Ti2InN MAX phase was studied in PBEsol with the coupling to phonons, with spin-orbit coupling, where its electronic heat capacity coefficient γel (SOC included) equals 7.21 mJ/(mol K²).
Within PBEsol with the coupling to phonons, with spin-orbit coupling, Ba3 In5 Pd6 (Immm) is found to have an electronic heat capacity coefficient γel (SOC included) of 26.65 mJ/(mol K²).
Within PBEsol with the coupling to phonons, with spin-orbit coupling, LaAuTl2 (I4/mmm) is found to have an electronic heat capacity coefficient γel (SOC included) of 16.18 mJ/(mol K²).